First-principles data

1. substitutional Hf on an Zn site near the amorphous HfO2/amorphous InGaZn4O7 interface, within a-InGaZn4O7, 4.1 Å beyond interface 1, first shell of 4 O: TASK (remark: one site in one model; shallow levels aren't counted) stable charge across the gap of amorphous InGaZn4O7 2 e